Simulation summary

With phonons alone in r²SCAN, at 300 K, we obtain for ErHg3 (space group P63/mmc, hexagonal) an electron λ_mfp (300 K, r2SCAN) of 5.7 nm.
With phonons alone in r²SCAN, at 300 K, we obtain for hexagonal OsB2 an electron λ_mfp (300 K, r2SCAN) of 3.7 nm.
With phonons alone in r²SCAN, at 300 K, we obtain for Ca2InN (space group Cmcm, orthorhombic) an electron λ_mfp (300 K, r2SCAN) of 3.8 nm.
With phonons alone in r²SCAN, at 300 K, we obtain for ZnPt3O4 (space group P2/m, monoclinic) an electron λ_mfp (300 K, r2SCAN) of 27.1 nm.
With phonons alone in r²SCAN, at 300 K, we obtain for Hf3B2C2 (space group R-3m, rhombohedral) an electron λ_mfp (300 K, r2SCAN) of 18.1 nm.
Calculations on CaCuZnAl3 (space group P-6m2, hexagonal) with phonons alone in r²SCAN, at 300 K yield an electron λ_mfp (300 K, r2SCAN) of 14.6 nm.
With phonons alone in r²SCAN, at 300 K, we obtain for Tc5Si3 (space group I4/mcm, tetragonal) an electron λ_mfp (300 K, r2SCAN) of 1.1 nm.
Calculations on WOs3B8 (space group P63/mmc, hexagonal) with phonons alone in r²SCAN, at 300 K yield an electron λ_mfp (300 K, r2SCAN) of 16.1 nm.
Calculations on ErPdHg (space group P-62m) with phonons alone in r²SCAN, at 300 K yield an electron λ_mfp (300 K, r2SCAN) of 4.0 nm.
With phonons alone in r²SCAN, at 300 K, we obtain for Pd3PtHg4 (space group I4/mmm, tetragonal) an electron λ_mfp (300 K, r2SCAN) of 30.7 nm.
Calculations on orthorhombic CaNbO3 with phonons alone in r²SCAN, at 300 K yield an electron λ_mfp (300 K, r2SCAN) of 6.4 nm.
With phonons alone in r²SCAN, at 300 K, we obtain for Ni3GaTe2 (space group P63/mmc, hexagonal) an electron λ_mfp (300 K, r2SCAN) of 6.3 nm.
With phonons alone in r²SCAN, at 300 K, we obtain for LiHf3AlC4 (space group R3m, rhombohedral) an electron λ_mfp (300 K, r2SCAN) of 8.0 nm.
Calculations on CaPt2AuB (space group P4mm) with phonons alone in r²SCAN, at 300 K yield an electron λ_mfp (300 K, r2SCAN) of 35.5 nm.
With phonons alone in r²SCAN, at 300 K, we obtain for MgHf3N4 (space group Pm-3m, cubic) an electron λ_mfp (300 K, r2SCAN) of 8.1 nm.
With phonons alone in r²SCAN, at 300 K, we obtain for MgNi (space group P4/mmm) an electron λ_mfp (300 K, r2SCAN) of 32.6 nm.
Calculations on Sc2ZnGa3Al9Si (space group Pmmm, orthorhombic) with phonons alone in r²SCAN, at 300 K yield an electron λ_mfp (300 K, r2SCAN) of 10.1 nm.
With phonons alone in r²SCAN, at 300 K, we obtain for ScCuBe4 (space group Cmmm, orthorhombic) an electron λ_mfp (300 K, r2SCAN) of 10.4 nm.
With phonons alone in r²SCAN, at 300 K, we obtain for KNaTaWO6 (space group P4bm, tetragonal) an electron λ_mfp (300 K, r2SCAN) of 11.9 nm.
With phonons alone in r²SCAN, at 300 K, we obtain for ScHfN2 (space group P63/mmc) an electron λ_mfp (300 K, r2SCAN) of 9.3 nm.
Calculations on SrCu2Al2Si (space group Cmmm) with phonons alone in r²SCAN, at 300 K yield an electron λ_mfp (300 K, r2SCAN) of 11.7 nm.
With phonons alone in r²SCAN, at 300 K, we obtain for Co2Al9 (space group P21/c, monoclinic) an electron λ_mfp (300 K, r2SCAN) of 10.3 nm.
Calculations on TiVPt4 (space group Pmmm, orthorhombic) with phonons alone in r²SCAN, at 300 K yield an electron λ_mfp (300 K, r2SCAN) of 7.1 nm.
With phonons alone in r²SCAN, at 300 K, we obtain for MgCuSn (space group F-43m, cubic) an electron λ_mfp (300 K, r2SCAN) of 19.1 nm.